Calculated properties

* Rh$_5$NiAl$_4$ intermetallic [P4/mmm]: DFT-PBEsol lowest optical phonon at the zone centre (negative if imaginary) 76.48 cm⁻¹
* In$_8$Sn intermetallic [I4/mmm], (001) surface, d$_{slab}$ = 10.0 Å: rMS-RPBEl (remark: doubtful) density of states within about 0.2 eV of the Fermi level 0.412 states/eV per atom
* MgY$_2$Zn$_2$Cd$_2$ intermetallic [C2/m]: DFT-PBEsol density of states within about 0.4 eV of the Fermi level 0.593 states/eV per atom, shear modulus (Hill average) 29.27 GPa, Young's modulus (Hill average) 76.53 GPa, highest zone-centre vibration of the computed cell 274.3 cm⁻¹, energy of mixing from MgY2Zn4 and MgY2Cd4 in the C2/m structure -2.381 meV/atom, Poisson's ratio (Hill average) 0.307
* Sc$_3$Hf$_9$Al$_{22}$Ga$_2$ intermetallic [P1], dopants on mutually distant sites: DFT-r2SCAN (remark: doubtful: the reference from which the result counts may be unsound) interaction energy of the pair (negative for attraction) -0.084 eV